Simulation summary

DFT (PBE) run on Bi2O2Se(101) surface [I4/mmm, #139], 7.5 Å thick film finished: surface energy = 0.33 J/m2
DFT (LDA) run on 1T-PtSe2 [P-3m1, #164], point defect Bi_Se, biaxial ε∥ = +1.6% on (0001), doping level 1/18 (remark: doubtful: it includes the strain energy of another functional's geometry) finished: substitution energy = 0.24 eV
PBE+D3(BJ) run on In2SeS [Cm] finished: lattice constant a = 16.55 Å, lattice constant b = 3.961 Å, lattice constant c = 13.71 Å, density = 5.084 g/cm³, mean distance to the nearest neighbour = 2.582 Å, β of the conventional cell = 97.92 °
hybrid DFT (HSE06) run on CdCl2, point defect Br_Cl in a sheet, 1 in every 24 substituted finished: theoretical widest gap near the Fermi level = 5.040 eV, theoretical gap between filled and empty levels = 5.040 eV
DFT (PBEsol) run on ordered CrBr1.5Cl1.5, sheet finished: formation energy = -1.06 eV/atom
rev-vdW-DF2 run on TiSe(10-10) surface [P63/mmc, #194], 8.7 Å thick film finished: work function = 4.10 eV
DFT (PBE) run on γ-TeO2 [P212121], (010) surface, 7.7 Å film finished: ionization energy = 5.91 eV
DFT (PBE) run on MnBi2Te4, sheet finished: ionization energy = 3.82 eV
DFT (PBE) run on δ-WN finished: density of states within about 0.2 eV of the Fermi level = 0.519 states/eV per atom, mean Fermi velocity = 6.978 10⁵ m/s
DFT (PBEsol) run on w-AlN(10-10) surface, 13.5 Å thick film (remark: doubtful: it includes the strain energy of another functional's geometry) finished: surface energy = 2.28 J/m2
DFT (PBE) run on PbBr2 [Cmce, #64], sheet, 4-layer slab finished: electron affinity = 4.29 eV
HSE06@PBE run on ZnSeO4(001) surface [P2/c, #13], 7.2 Å thick film (remark: doubtful: the cells may differ in a second way, such as a distortion that only some of them made, so their differences needn't come from the stated change) finished: electron affinity = 5.54 eV
SCAN run on HfTaC2 [P4/mmm, #123] finished: density of states within about 0.4 eV of the Fermi level = 0.229 states/eV per atom
DFT (LDA) run on Sn2GeSeTe2(11-20) surface [P3m1, #156], 8.5 Å thick film finished: ionization energy = 4.90 eV
WC run on In3PAs2(010) surface [Imm2, #44], 19.0 Å thick film finished: electron affinity = 4.17 eV
PBE+D3(BJ) run on NbWS3Se [P3m1, #156], point defect As_S (site 2 of 3), 1 in every 12 substituted (remark: doubtful) finished: density of states within about 0.4 eV of the Fermi level = 0.496 states/eV per atom